1. CoGa2 (P4/mmm), (100) surface, no spin: r2SCAN+rVV10 work function 4.45 eV
2. tetragonal ScIr2Si2 (103) surface (I4/mmm, no. 139): r2SCAN meta-GGA work function 4.65 eV
3. orthorhombic Ti4N (110) surface (Cmmm, no. 65): r2SCAN meta-GGA work function 3.88 eV
4. orthorhombic Tm6Ni2Hg (100) surface (Immm, no. 71), non-spin-polarized: r2SCAN meta-GGA work function 2.95 eV
5. monoclinic TiV5 (11-1) surface (C2/m, no. 12): DFT (PBEsol) work function 3.99 eV
6. rhombohedral Mn4Co3 (02-21) surface (R-3, no. 148): r2SCAN meta-GGA work function 4.03 eV
7. hexagonal CsTaTe3 (11-20) surface (P63/mmc, no. 194): r2SCAN+rVV10 work function 4.64 eV
8. NiSi2 (Fm-3m), (311) surface, no spin: r2SCAN meta-GGA work function 4.98 eV; vs expt.: NiSi2 (Fm-3m): work function = 5.03 eV
9. orthorhombic HfVMo (121) surface (Imma, no. 74): r2SCAN meta-GGA work function 3.86 eV
10. rhombohedral ThB2C (01-12) surface (R-3m, no. 166): r2SCAN meta-GGA work function 3.07 eV
11. tetragonal ErCoIn5 (112) surface (P4/mmm, no. 123), non-spin-polarized: r2SCAN meta-GGA work function 4.22 eV
12. CrB-type MnB (010) surface: r2SCAN meta-GGA work function 3.66 eV
13. Ge3Te4 (R-3m), (01-18) surface: r2SCAN+rVV10 work function 4.61 eV
14. tetragonal Sc2Au2Sn (100) surface (P4/mbm, no. 127): r2SCAN meta-GGA work function 4.38 eV
15. monoclinic Mn2Pd3Sn (102) surface (C2/m, no. 12): r2SCAN meta-GGA work function 4.37 eV
16. δ′-Ti2N (I41/amd), (100) surface: r2SCAN meta-GGA work function 3.26 eV
17. cubic Au2ZrAl (110) surface (Fm-3m, no. 225): r2SCAN meta-GGA work function 4.56 eV
18. orthorhombic ScFe2Si2 (011) surface (Pbcm, no. 57): r2SCAN meta-GGA work function 4.18 eV
19. Mo3Ir (Pm-3n), (221) surface: r2SCAN meta-GGA work function 4.33 eV
20. La12Ni6Ga (Im-3), (111) surface, no spin: r2SCAN meta-GGA work function 2.87 eV
21. orthorhombic Sc2Ni2Si3 (010) surface (Cmcm, no. 63), non-spin-polarized: r2SCAN meta-GGA work function 4.38 eV
22. orthorhombic Ca2Cd3Sn6 (010) surface (Cmcm, no. 63): r2SCAN meta-GGA work function 4.08 eV
23. orthorhombic Y6Ni2Rh (100) surface (Immm, no. 71), non-spin-polarized: r2SCAN meta-GGA work function 2.89 eV
24. monoclinic PtIn (20-1) surface (C2/m, no. 12): r2SCAN meta-GGA work function 4.43 eV